compound & symmetry & case & theory & remark & result \\
\hline
β-magnesium molybdate & - & point defect Ga_{Mg} (site 1 of 2), substitution level 1/8 & r²SCAN+rVV10 & - & net spin magnetisation per cell 1 μ_B; maximum spin magnetic moment on a single atom 0.103 μ_B \\
Ga2InTe3 & Cm & isolated sheet, 1L & r²SCAN+rVV10 & - & VBM depth below vacuum 5.26 eV \\
SrZnGa & Imm2 & - & r²SCAN+SOC & doubtful: it includes the strain energy of another functional's geometry & heat of formation -0.43 eV/atom \\
In2SnSrZn & I4mm & (100) slab, 9.5 Å thick film & HSE12s & - & DOS within ~0.2 eV of EF 0.426 states/eV per atom \\
O4V2Zn & P3m1 & point defect O_{i}^×, 42 atoms/cell & r²SCAN+rVV10 & - & DOS within ~0.4 eV of EF 0.299 states/eV per atom; spin polarization P close to the Fermi level 78.46 %; net spin magnetisation per cell 20.69 μ_B; maximum spin magnetic moment on a single atom 1.899 μ_B \\
Ir5SrZn7 & C2 & point defect V_{Zn}^× (next to 4 Ir, 1 Sr and 5 Zn), vs. pure elements, 26 atoms/cell & r²SCAN & - & formation energy E_f 1.16 eV \\
NbO4V & C2/m & (001) slab, 6.2 Å thick film & PET-OMat-S (machine-learned potential) & - & surface formation energy 0.66 J m-2 \\
Pt2Te3 & C2/m & point defect Ga_{Pt} (next to 3 Pt and 3 Te), substitution level 1/12 & optB88-vdW & doubtful: it includes the strain energy of another functional's geometry & substitution energy 0.49 eV \\
ordered Cs0.5Rb0.5ZnP & P-3m1 & (11-20) slab, 4.1 Å thick film & HSE & - & VBM depth below vacuum 3.02 eV \\
CrMgS4Sc & Imma & point defect Ti_{Sc}, substitution level 1/4 & GGA-PBEsol & doubtful: the moment doesn't fit the electron count, so bands are partly filled on this k-mesh & net spin magnetisation per cell 12.75 μ_B; maximum spin magnetic moment on a single atom 2.779 μ_B \\
Ta2VSi2 & P4/mbm & Hf substituting for V, 1 in 6 & PBEsol+DMFT & - & largest long-lived d-shell local moment in the paramagnetic state 0.477 μ_B; largest unscreened (instantaneous) d-shell local moment 1.904 μ_B \\
Ba2Cl2NiO10Te4 & P-1 & point defect As_{O} (site 5 of 5), substitution level 1/20 & GGA-PBEsol & - & substitution energy 4.36 eV \\
Ga3NiSr & I4mm & (100) slab, 6.4 Å thick film & r²SCAN & - & DOS within ~0.2 eV of EF 0.627 states/eV per atom \\
CuAuAg7 & P312 & - & r²SCAN & - & heat of formation 0.01 eV/atom \\
ordered Ta0.2Nb0.8 & I4/m & (001) slab, 6.5 Å thick film & GGA-PBEsol & - & surface formation energy 2.88 J m-2 \\
ScZrIn & P63/mmc & (10-10) surface, 13.0 Å film & r²SCAN & - & mean nearest-neighbour distance 2.936 Å; slab thickness d between the centres of the outermost atoms 11.75 Å; min. internuclear distance 2.871 Å \\
antifluorite dimagnesium carbide & - & (110) slab, 3.8 Å thick film & TASK & - & calculated minimum direct band gap 0.271 eV \\
zinc aluminate spinel & Fd-3m & point defect Cd_{Zn}, substitution level 1/8 & HSE & - & calculated largest Eg near the Fermi energy 5.731 eV; calculated HOMO-LUMO energy gap ΔEHL 5.731 eV \\
W4Se7S & Cm & - & SCAN & doubtful: it includes the strain energy of another functional's geometry & E_mix (ref. WSe2 and WS2, both P63/mmc) 2.061 meV atom⁻¹ \\
S4SnTe & C2/m & - & HSE06+D3 & - & a-axis length 12.43 Å; b-axis lattice constant 3.705 Å; c lattice constant 6.445 Å; calculated density 4.253 g cm⁻³; mean nearest-neighbour distance 2.579 Å; cell angle beta (conventional cell) 99.88 degrees \\
InMgNi2 & P63/mmc & (10-10) slab, 3.7 Å thick film & r²SCAN+rVV10 & - & surface formation energy 1.89 J m-2 \\
cubic titanium trialuminide & - & point defect Na_{Ti}, substitution level 1/8 & DFT-LDA & doubtful: it includes the strain energy of another functional's geometry & substitution energy 1.88 eV \\
Pd2CuIn4 & R-3m & - & r²SCAN & - & average volume per atom 20.7 Å^3/atom \\
MoNb2Se2Te4 & P3m1 & point defect S_{Te} (site 3 of 4), substitution level 1/16 & r²SCAN+rVV10 & - & substitution energy -1.39 eV \\